Computed values

2×1 reconstruction of Ge(100) with one H at each end of every dimer, ordered monolayer of the alkyne C14H26 (Ge-H* + R-C≡CH → Ge-CH=CHR*, R = dodecyl), surface density 3.13 molecules per nm², 1 in each cell by BEEF-vdW on rev-vdW-DF2 geometries (remark: not checked against measurements) => per-molecule reaction energy ΔEr (from the uncoated surface and gaseous reactant, ΔEr < 0 favorable) -2.43 eV
amorphous InGaZnO4 with 6.9 OH per nm², reaction O-H* + HfCl4 → O-HfCl3* + HCl at a full inhibitor layer of aniline (bound by aniline + OH* → C6H6N* + H2O; 4.3 per nm²), 1.16 nm² cell by r2SCAN+rVV10 (remark: not checked against measurements; from a constrained structure, not a true saddle; one patch of a glass that a learned potential made; the slab has a lower form; the top may be a constrained point on the way into the layer) => ETS relative to the separated reactants 0.94 eV, activation barrier from the adsorbed state 1.50 eV, increase in TS energy caused by the inhibitor, relative to the uninhibited surface, each at its best site 2.76 eV
W_2 adsorbed on Si0.5Ge0.5(100)-(2×1) with two H atoms per surface dimer, one at each end, lowest-energy isomer located, incl. any surface reaction by r2SCAN+rVV10 (remark: it reacts with the surface, and a lower structure may well be missing) => minimum W–W distance within the cluster 2.40 angstrom, shortest adsorbate–H(surface) distance 1.71 angstrom, net atomic charge summed over the cluster, Bader method 1.91 e, net spin magnetisation of the cluster by Hirshfeld partitioning 0.0 Bohr magnetons, cluster–support adhesion energy, E_adh (gas-phase cluster fixed in the adsorbed geometry as reference, positive for binding) 7.80 eV
Si-I, complex formed by a substitutional N impurity and a substitutional Zn impurity, charge -1, atom: N with 3 Si at 1.86 Å, part of the defect by PBEsol ΔSCF on r2SCAN geometries (remark: such values missed their lab check; one k-point can split like atoms by about 0.3 eV) => N 1s XPS chemical shift vs. N on the Si site (q = -1) 0.49 eV